first transition state in the aqueous cleavage of the Si-Si bond of Si(OH)3-Si(SiH3)(GeH3)2 (a cluster model of SiGe) by HF2⁻, 3 further explicit waters, etchant at 1 mol/L, associative path; at this point: Si-F forms by B3LYP-D4/C-PCM -> r(Si–Si_leaving) 2.332 Å, imaginary frequency magnitude 154 1/cm, d(Si–F) of the forming bond 2.315 Å, angle between the incoming and leaving groups at the reaction center 77 °
the intermediate in the aqueous oxidation of the Si-Si bond of Si(SiH3)2F-SiH3 (a cluster model of silicon) by H2O2 with F⁻, 3 further explicit waters, etchant at 1 mol/L, its parts already together, multistep oxidation; at this point: adduct by B3LYP-D4/C-PCM -> r(Si–Si_leaving) 2.358 Å, Si–O bond distance (new bond) 1.978 Å, entering group–reaction centre–leaving group bond angle 87 °
the second intermediate in the aqueous cleavage of the Si-Si bond of Si(OH)3-SiH(SiH3)2 (a cluster model of silicon) by water, 3 further explicit waters, in pure water, associative path; at this point: with the bond broken and a new group on the center by B3LYP-D4/C-PCM -> r(Si–Si_leaving) 4.307 Å
the transition state in the aqueous oxidation of the Si-Si bond of SiH2-Si on an edge of a ten-atom cage cut from silicon and capped with H, as on a (100) face (a cluster model of silicon) by H2O2 with HF, 3 further explicit waters, etchant at 1 mol/L, its parts already together, one-step oxidation; at this point: 2 Si-O bonds form, Si-Si breaks, O-O breaks and 4 H transfers by B3LYP-D4/C-PCM -> r(Si–Si_leaving) 2.475 Å, imaginary frequency magnitude 513 1/cm, d(Si–O) of the forming bond 1.819 Å, angle between the incoming and leaving groups at the reaction center 71 °
second intermediate in the aqueous cleavage of the Si-Si bond of SiF3-SiF3 (a cluster model of silicon) by HF2⁻, 3 further explicit waters, etchant at 1 mol/L, associative path; at this point: adduct by B3LYP-D4/C-PCM -> r(Si–Si_leaving) 2.404 Å
the second intermediate in the aqueous oxidation of the Si-Si bond of SiF3-SiF3 (a cluster model of silicon) by HO2⁻, 3 further explicit waters, etchant at 1 mol/L, multistep oxidation; at this point: adduct by B3LYP-D4/C-PCM -> r(Si–Si_leaving) 2.378 Å
the second intermediate in the aqueous cleavage of the Si-Si bond of SiF2-Si on an edge of a ten-atom cage cut from silicon and capped with H, as on a (100) face (a cluster model of silicon) by HF2⁻ with NH4⁺, 3 further explicit waters, etchant at 1 mol/L, its parts already together, associative path; at this point: with the bond broken and a new group on the center by B3LYP-D4/C-PCM -> r(Si–Si_leaving) 6.442 Å
the second intermediate in the aqueous cleavage of the Si-Si bond of SiH2(NH2)-SiH3 (a cluster model of silicon-rich nitride) by F⁻, 3 further explicit waters, etchant at 1 mol/L, associative path; at this point: adduct by B3LYP-D4/C-PCM -> r(Si–Si_leaving) 2.355 Å, Si–F bond distance (new bond) 1.758 Å, entering group–reaction centre–leaving group bond angle 90 °
second transition state in the aqueous oxidation of the Si-Si bond of Si(OH)3-SiH2CH3 (a cluster model of carbon-doped silicon) by HO2⁻, 3 further explicit waters, etchant at 1 mol/L, multistep oxidation; at this point: Si-O forms, Si-Si breaks, O-O breaks and H transfer by B3LYP-D4/C-PCM -> r(Si–Si_leaving) 2.455 Å, imaginary frequency magnitude 430 1/cm
earliest intermediate in the solution-phase (aqueous) Si-Si bond cleavage of SiH$_{2}$(SiH$_{3}$)-SiH$_{3}$ (silicon cluster model) by HF$_{2}$⁻, 6 further explicit waters, etchant at 1 mol/L, associative path; at this point: adduct by B3LYP-D4/C-PCM -> r(Si–Si_leaving) 2.475 Å, Si–F bond distance (new bond) 1.869 Å, entering group–reaction centre–leaving group bond angle 176 °
third transition state in the aqueous cleavage of the Si-Si bond of Si(SiH3)(SnH3)(OH)-SiH3 (a cluster model of SiGeSn) by HF2⁻, 3 further explicit waters, etchant at 1 mol/L, associative path; at this point: H transfer by B3LYP-D4/C-PCM -> r(Si–Si_leaving) 4.231 Å, imaginary frequency magnitude 295 1/cm
first intermediate in the aqueous cleavage of the Si-Si bond of SiH(OSiH3)(SiH3)-SiH3 (a cluster model of silicon's native oxide) by water (helped by H3PO4), 3 further explicit waters, etchant at 1 mol/L, associative path; at this point: adduct by B3LYP-D4/C-PCM -> r(Si–Si_leaving) 2.474 Å